optB88-vdW run on barium tin germanide BaSn2Ge2 (space group I4/mmm), Sr atom occupying a Ba lattice site, substitution level 1/5 (remark: doubtful: it includes the strain energy of another functional's geometry) finished: substitution energy E_sub = 0.52 eV
PET-OMat-S (machine-learned potential) run on potassium copper niobium selenide KCu2NbSe4 (space group Pm), Te atom occupying a Se lattice site (next to 1 Cu and 1 Nb), substitution level 1/16 finished: substitution energy E_sub = 0.58 eV
r2SCAN+SOC run on zirconium silicide Zr2Si (space group I4/mcm), Mg atom occupying a Zr lattice site, substitution level 1/16 (remark: doubtful: it includes the strain energy of another functional's geometry) finished: substitution energy E_sub = 1.83 eV
DFT-PBEsol run on LiNbO3-type O3TiZn, Sc atom occupying a Zn lattice site, substitution level 1/8 finished: substitution energy E_sub = -4.15 eV
DFT-PBEsol run on bismuth indium oxide BiInO3 (space group R3c), Tl atom occupying an In lattice site, substitution level 1/8 finished: substitution energy E_sub = 2.38 eV
DFT (r2SCAN) run on Cu2Ga2NiPdZr2 (space group P-4m2), Zn atom occupying a Ga lattice site, substitution level 1/8 finished: substitution energy E_sub = 0.55 eV
hybrid DFT (HSE06) run on Li2CuAs (space group P-3m1), Cd substituting for Li, 1 in 36 finished: substitution energy E_sub = 1.84 eV
DFT-PBEsol run on scandium indium gallium nitride Sc2In3GaN6 (space group P3m1), Mg atom occupying an In lattice site (site 1 of 3), substitution level 1/9 (remark: doubtful) finished: substitution energy E_sub = -1.14 eV
r2SCAN+rVV10 run on tantalum molybdenum selenide TaMo3Se8 (space group Pm), Fe atom occupying a Mo lattice site (site 3 of 3), substitution level 1/6 finished: substitution energy E_sub = 1.93 eV
SCAN run on chalcopyrite AlCuTe2, Sn atom occupying a Te lattice site, substitution level 1/16 (remark: doubtful: it includes the strain energy of another functional's geometry) finished: substitution energy E_sub = 2.09 eV
hybrid DFT (HSE06) run on Hf2Al2Si2C5 (space group R3m), Pb substituting for Al (3-fold site), 1 in 8 finished: substitution energy E_sub = 6.02 eV
DFT-PBEsol run on MgLa2CoC (space group P4/mmm), Fe substituting for Co, 1 in 6 finished: substitution energy E_sub = 0.13 eV
DFT (LDA) run on ZrIBr2 (space group Ama2), Te substituting for I, 1 in 8 finished: substitution energy E_sub = 0.74 eV
DFT (r2SCAN) run on chalcopyrite AgInS2 (space group I-42d), Ta substituting for In, 1 in 8 finished: substitution energy E_sub = 0.94 eV
DFT (LDA) run on ordered PtSe1.2Te0.8 (space group P-3m1), In atom occupying a Pt lattice site (next to 3 Se and 3 Te), substitution level 1/20 (remark: doubtful: it includes the strain energy of another functional's geometry) finished: substitution energy E_sub = 0.27 eV
DFT-PBEsol run on cadmium aluminum tin oxide CdAl2SnO6 (space group P-3m1), Bi atom occupying a Cd lattice site, substitution level 1/4 finished: substitution energy E_sub = -0.96 eV
r2SCAN+rVV10 run on Ag3NO3Se (space group R3c), Sb atom occupying a Se lattice site, substitution level 1/4 finished: substitution energy E_sub = -0.79 eV
hybrid DFT (HSE06) run on 4H-Ge, substitutional Te (site 2 of 2), substitution level 1/72 (remark: doubtful: it includes the strain energy of another functional's geometry) finished: substitution energy E_sub = 1.68 eV
PET-OMat-S (machine-learned potential) run on titanium phosphide Ti4P3 (space group I-43d), S atom occupying a P lattice site, substitution level 1/12 finished: substitution energy E_sub = 0.04 eV
BEEF-vdW run on scandium copper selenide Sc2CuSe (space group P2_1/m), Te atom occupying a Se lattice site, substitution level 1/8 (remark: doubtful: it includes the strain energy of another functional's geometry) finished: substitution energy E_sub = 1.33 eV
DFT (LDA) run on CdO6Sb2 (space group P-31m), Mo atom occupying a Sb lattice site, substitution level 1/6 (remark: doubtful: it includes the strain energy of another functional's geometry) finished: substitution energy E_sub = -0.86 eV
DFT (r2SCAN) run on GeHfO3 (space group R3m), Ta substituting for Hf, 1 in 9 (remark: doubtful: it includes the strain energy of another functional's geometry) finished: substitution energy E_sub = 3.78 eV
r2SCAN+rVV10 run on AlAs5Ga6P2 (space group Cm), Si atom occupying a P lattice site (next to 1 Al and 3 Ga), substitution level 1/6 finished: substitution energy E_sub = 2.00 eV
MS0 run on InGa2AlP4 (space group I-4), Cd substituting for Al, 1 in 4 (remark: doubtful: it includes the strain energy of another functional's geometry) finished: substitution energy E_sub = 2.47 eV
rMS-RPBEl run on HgCdSTe (space group R3m), As substituting for S, 1 in 7 finished: substitution energy E_sub = 0.82 eV
DFT-PBEsol run on lanthanum platinum germanide La3Pt3Ge (space group P-1), Sb atom occupying a Ge lattice site, substitution level 1/4 finished: substitution energy E_sub = 0.01 eV
DFT (r2SCAN) run on barium fluoride Ba2F5 (space group Ibam), Se atom occupying a F lattice site (site 2 of 3), substitution level 1/20 (remark: doubtful) finished: substitution energy E_sub = -3.49 eV
DFT (LDA) run on As5Ga2In4P (space group Pmm2), Sb atom occupying an As lattice site (site 3 of 5), substitution level 1/10 (remark: doubtful: it includes the strain energy of another functional's geometry) finished: substitution energy E_sub = 0.50 eV
hybrid DFT (HSE06) run on PdAuNiSn2 intermetallic (space group P3m1), Pb atom occupying a Sn lattice site (next to 3 Ni and 3 Pd), substitution level 1/12 finished: substitution energy E_sub = 0.73 eV
WC run on alpha-PbO2-type O2Sn, P atom occupying a Sn lattice site, substitution level 1/8 finished: substitution energy E_sub = 0.83 eV
DFT-PBEsol run on L12 PtNi3 (space group Pm-3m), Mo substituting for Pt, 1 in 8 finished: substitution energy E_sub = 0.06 eV
DFT (r2SCAN) run on Al3BGa2N6 (space group R3), Ge atom occupying a Ga lattice site (site 2 of 2), substitution level 1/8 finished: substitution energy E_sub = 3.38 eV